compound & symmetry & theory & result \\
\hline
La$_3$Ir$_2$Ga$_3$ & C2/m & r2SCAN & hyperbolic window width 0.00 eV; average interband ε₂ between 800 and 2500 nm 35 \\
BiGa$_3$(BO$_3$)$_4$ & R32 & r2SCAN & conduction-band effective mass parallel to the ab plane 1.1 m_e; electron effective mass along the c axis 1.5 m_e \\
Sr$_4$PbCl$_{10}$ & I4/m & r2SCAN+rVV10 & Bader partial charge averaged over Sr sites 1.65 e; Bader partial charge averaged over Pb sites 1.39 e; Bader partial charge averaged over Cl sites -0.80 e \\
La$_3$Y & P$\bar{6}$m2 & r2SCAN & resistivity × MFP, worst axis 20.5 ×10⁻¹⁶ Ω m² \\
Fr$_2$NpO$_2$Br$_4$ & P2$_1$/c & r2SCAN+rVV10 & volume per atom 33.8 Å^3/atom \\
Ag$_3$Zn$_4$Ga$_2$ & P3m1 & r2SCAN & theoretical density 8.29 g/cm^3 \\
La2Mg5Zn12 & R-3m & r2SCAN & Bader volume averaged over La sites 24.0 Å^3; Bader volume averaged over Mg sites 6.8 Å^3; Bader volume averaged over Zn sites 21.9 Å^3 \\
C12H13N3S & P-1 & r2SCAN+rVV10 & electron effective mass along a direction 6° from [001] 3.8 m_e; conduction-band effective mass 13° off the ac-plane normal 6.8 m_e; electron effective mass at 13° from the a axis 18 m_e \\
TiTa$_5$Mn$_6$ & Cmmm & r2SCAN & N(E$_F$) 0.40 per eV per atom \\
Ce6AmO12 & R-3 & r2SCAN+U & N(E$_F$) 1.16 per eV per atom \\
FeGa2GeO6 & C2/c & r2SCAN+U & closest Ga–O contact distance 1.81 angstrom; closest Ge–O contact distance 1.85 angstrom; closest Fe–O contact distance 2.07 angstrom \\
YAgCr2O8 & I-4 & r2SCAN & conduction-band effective mass parallel to the ab plane 1.3 m_e; electron effective mass along the c axis 5.4 m_e \\